* WSTe (R3m), at 1 GPa: rev-vdW-DF2 lowest optical phonon at the zone centre (negative if imaginary) 151.7 cm⁻¹, mean lattice thermal conductivity at 300 K 28.60 W/(m K), lattice thermal conductivity across the c axis at 300 K 40.55 W/(m K), lattice thermal conductivity along the c axis at 300 K 4.687 W/(m K), mean lattice thermal conductivity at 300 K with a single isotope of each element 30.36 W/(m K)